Calculated properties

With LDA on r2SCAN+rVV10 geometries, we obtain for a short-circuited capacitor of tetragonal P4mm PbTiO3 (001) between a SrO-terminated SrRuO3(001) bottom electrode and a SrO-terminated SrMoO3(001) top electrode (17 cation planes thick, ending in TiO2, cubic perovskite SrRuO3 and cubic perovskite SrMoO3 strained to fit the film, abrupt single-domain model, polarized away from the top interface, reached by spontaneous reversal from the opposite polarity) (remark: the same calculation in HSE06 missed its lab check; carriers spilled into the film in r2SCAN+rVV10, so barriers and fields reflect a pinned band edge, not the interface) an electron barrier height for polarization directed away from the interface of 0.55 eV, an electron barrier Φ_e at the interface with positive bound polarization charge of -0.31 eV, a hole injection barrier at the electrode from which the polarization points away of 1.02 eV and a hole Schottky barrier height with polarization pointing toward the interface of 1.88 eV. With TASK on r2SCAN+rVV10 geometries, we obtain for a ferroelectric Pca2_1 ZrO2(001) film sandwiched between Ti-terminated TiN(111) electrodes under short-circuit conditions (8 cation planes thick, rock-salt TiN strained to fit the film, abrupt single-domain model, polarization counted from cubic fluorite, with 1/2 N added for each outermost cation at its top interface, polarized toward the top interface) (remark: the same calculation in HSE06 missed its lab check) an electron barrier height for polarization directed away from the interface of 1.09 eV, an electron barrier Φ_e at the interface with positive bound polarization charge of 0.66 eV, a hole injection barrier at the electrode from which the polarization points away of 4.04 eV and a hole Schottky barrier height with polarization pointing toward the interface of 4.47 eV. Calculations on the V(001)/P4mm-PbZr0.5Ti0.5O3(001)/V(001) junction in short circuit (16 cation planes thick, ending in (Zr,Ti)O2 below and PbO above, ordered alloy, bcc V strained to fit the film, single domain, polarized toward the top interface) with r2SCAN+rVV10 (remark: the same calculation in HSE06 missed its lab check; the electrode is strained by up to 5.3%; a band edge is near the Fermi level in r2SCAN+rVV10, so carriers may spill into the film) yield an electron barrier height for polarization directed away from the interface of 0.17 eV, an electron barrier Φ_e at the interface with positive bound polarization charge of 0.65 eV, a hole injection barrier at the electrode from which the polarization points away of 2.63 eV and a hole Schottky barrier height with polarization pointing toward the interface of 2.15 eV. With PBEsol on r2SCAN+rVV10 geometries, we obtain for a shorted capacitor of tetragonal (P42/nmc) Hf0.5Zr0.5O2 (100) between O-ended IrO2(100) electrodes (8 cation planes thick, ordered alloy, clamped to the polar phase's lattice, pseudocubic indices, fourfold axis in the plane along the polar phase's long axis, rutile IrO2 strained to fit the film, abrupt single-domain model) (remark: the same calculation in HSE06 missed its lab check; an electrode reconstructed) a mean of the top- and bottom-electrode barrier heights for electrons of 2.21 eV and an average p-type Schottky barrier height of the two interfaces of 1.92 eV. Calculations on a shorted capacitor of tetragonal (P4mm) BaTiO3 (001) between Ru(0001) electrodes (11 cation planes thick, ending in TiO2, hcp Ru strained to fit the film, abrupt single-domain model) with LDA on r2SCAN+rVV10 geometries (remark: the same calculation in HSE06 missed its lab check; carriers spilled into the film in r2SCAN+rVV10, so barriers and fields reflect a pinned band edge, not the interface) yield an electron barrier height for polarization directed away from the interface of -0.03 eV, an electron barrier Φ_e at the interface with positive bound polarization charge of -0.28 eV, a hole injection barrier at the electrode from which the polarization points away of 1.77 eV and a hole Schottky barrier height with polarization pointing toward the interface of 2.02 eV. Calculations on a shorted capacitor of wurtzite Al0.86B0.14N (0001) between N-ended TaN(111) electrodes (8 cation planes thick, ordered alloy with zigzag chains of the rarer cation, rock-salt TaN strained to fit the film, single domain) with HSE06 band edges on the r2SCAN+rVV10 line-up (remark: this method missed its lab check; an electrode reconstructed; an interface reacted) yield an electron barrier height for polarization directed away from the interface of 3.37 eV, an electron barrier Φ_e at the interface with positive bound polarization charge of 4.09 eV, a hole injection barrier at the electrode from which the polarization points away of 2.58 eV and a hole Schottky barrier height with polarization pointing toward the interface of 1.86 eV. With HSE06 band edges on the r2SCAN+rVV10 line-up, we obtain for the Ag(001)/P4mm-PbTiO3(001)/Ag(001) junction in short circuit (16 cation layers, TiO2-terminated bottom and PbO-terminated top, fcc Ag strained to match the film, abrupt interfaces, single domain, polarization up after spontaneous reversal from down) (remark: this method missed its lab check; the electrode is strained by up to 5.0%; sensitive to the k-mesh; a band edge is near the Fermi level in r2SCAN+rVV10, so carriers may spill into the film) an electron barrier height for polarization directed away from the interface of 1.52 eV, an electron barrier Φ_e at the interface with positive bound polarization charge of 0.63 eV, a hole injection barrier at the electrode from which the polarization points away of 1.37 eV and a hole Schottky barrier height with polarization pointing toward the interface of 2.26 eV. Calculations on a shorted capacitor of polar (Pca21) ZrO2 (001) between W(110) electrodes (8 cation planes thick, bcc W strained to fit the film, abrupt single-domain model, polarization counted from cubic fluorite, with 1/2 F added for each outermost cation at its top interface, polarized toward the top interface) with LDA on r2SCAN+rVV10 geometries (remark: the same calculation in HSE06 missed its lab check) yield an electron barrier height for polarization directed away from the interface of 1.28 eV, an electron barrier Φ_e at the interface with positive bound polarization charge of 1.44 eV, a hole injection barrier at the electrode from which the polarization points away of 2.52 eV and a hole Schottky barrier height with polarization pointing toward the interface of 2.37 eV.